Calculated properties

Calculations on Zr2CS MAX phase (r2SCAN-optimized geometry) with r²SCAN with spin–orbit coupling + Boltzmann transport with a constant mean free path (remark: the same calculation in r2SCAN missed its lab check; so anisotropic that a polycrystal's value can lie far from the mean) yield an apparent carrier density from the size of the mean Hall coefficient at 295 K of 0.315 ×10²² cm⁻³ and a Hall mobility at 295 K per nm of mean free path of 6.64 cm²/(V s).
With LAK + Boltzmann transport with a constant mean free path, we obtain for Zr5Pb3Sn [P63/mcm, no. 193] (r2SCAN-optimized geometry) (remark: the same calculation in r2SCAN missed its lab check; so anisotropic that a polycrystal's value can lie far from the mean) an apparent carrier density from the size of the mean Hall coefficient at 295 K of 2.78 ×10²² cm⁻³ and a Hall mobility at 295 K per nm of mean free path of 0.963 cm²/(V s).
With r²SCAN + Boltzmann transport with a constant mean free path, we obtain for ScBe5 [P6/mmm, no. 191] (r2SCAN-optimized geometry) (remark: this method missed its lab check) an apparent carrier density from the size of the mean Hall coefficient at 295 K of 3.81 ×10²² cm⁻³ and a Hall mobility at 295 K per nm of mean free path of 1.40 cm²/(V s).
With HSE06 + Boltzmann transport with a constant mean free path, we obtain for δ-Pd2Al3 (r2SCAN-optimized geometry) (remark: the same calculation in r2SCAN missed its lab check) an apparent carrier density from the size of the mean Hall coefficient at 295 K of 2.72 ×10²² cm⁻³ and a Hall mobility at 295 K per nm of mean free path of 1.60 cm²/(V s).
Calculations on YCuIn [P-62m, no. 189] (r2SCAN-optimized geometry) with PBEsol + Boltzmann transport with a constant mean free path (remark: the same calculation in r2SCAN missed its lab check; so anisotropic that a polycrystal's value can lie far from the mean) yield an apparent carrier density from the size of the mean Hall coefficient at 295 K of 1.00 ×10²² cm⁻³ and a Hall mobility at 295 K per nm of mean free path of 3.21 cm²/(V s).
With PBEsol + Boltzmann transport with a constant mean free path, we obtain for Li2Pd3B [P4332] (r2SCAN structure) (remark: the same calculation in r2SCAN missed its lab check) an apparent carrier density from the size of the mean Hall coefficient at 295 K of 1.14 ×10²² cm⁻³ and a Hall mobility at 295 K per nm of mean free path of 2.47 cm²/(V s).
With PBEsol + Boltzmann transport with a constant mean free path, we obtain for HfCuSi [Pnma, no. 62] (at the r2SCAN equilibrium geometry, lattice constants ordered b < a < c) (remark: the same calculation in r2SCAN missed its lab check) an apparent carrier density from the size of the mean Hall coefficient at 295 K of 2.34 ×10²² cm⁻³ and a Hall mobility at 295 K per nm of mean free path of 1.45 cm²/(V s).
With r²SCAN + Boltzmann transport with a constant mean free path, we obtain for HfRuP [P-62m, no. 189] (r2SCAN-optimized geometry) (remark: this method missed its lab check; so anisotropic that a polycrystal's value can lie far from the mean) an apparent carrier density from the size of the mean Hall coefficient at 295 K of 0.823 ×10²² cm⁻³ and a Hall mobility at 295 K per nm of mean free path of 4.75 cm²/(V s).
Calculations on L21 Cu2ZrAl (r2SCAN-optimized geometry) with r²SCAN + Boltzmann transport with a constant mean free path (remark: this method missed its lab check) yield an apparent carrier density from the size of the mean Hall coefficient at 295 K of 3.09 ×10²² cm⁻³ and a Hall mobility at 295 K per nm of mean free path of 1.64 cm²/(V s).
With HSE06 + Boltzmann transport with a constant mean free path, we obtain for Nb5Pd4As4 [I4/m, no. 87] (r2SCAN-optimized geometry) (remark: the same calculation in r2SCAN missed its lab check) an apparent carrier density from the size of the mean Hall coefficient at 295 K of 1.33 ×10²² cm⁻³ and a Hall mobility at 295 K per nm of mean free path of 1.80 cm²/(V s).
With HSE06 + Boltzmann transport with a constant mean free path, we obtain for Lu3SnC [Pm-3m, no. 221] (r2SCAN-optimized geometry) (remark: the same calculation in r2SCAN missed its lab check) an apparent carrier density from the size of the mean Hall coefficient at 295 K of 0.916 ×10²² cm⁻³ and a Hall mobility at 295 K per nm of mean free path of 3.38 cm²/(V s).
With r²SCAN + Boltzmann transport with a constant mean free path, we obtain for K2Hg7 [P-3m1, no. 164] (r2SCAN-optimized geometry) (remark: this method missed its lab check; the bands' parts of the mean Hall coefficient nearly cancel, so unequal scattering could change even its sign) an apparent carrier density from the size of the mean Hall coefficient at 295 K of 10.0 ×10²² cm⁻³ and a Hall mobility at 295 K per nm of mean free path of 0.256 cm²/(V s).